First-principles data

Q: What does DFT-PBEsol give for InPS3Se (#1) (-3% uniaxial strain along [001])?
A: The calculated smallest direct gap is 2.066 eV.

Q: What does DFT-HSE06 give for InGa2AlSb2As2 (Cm) (-2% uniaxial strain along [001])?
A: The calculated smallest direct gap is 0.883 eV, the energy relative to the unstrained cell is 3.220 meV/atom and the uniaxial stress, positive in tension is -1.880 GPa.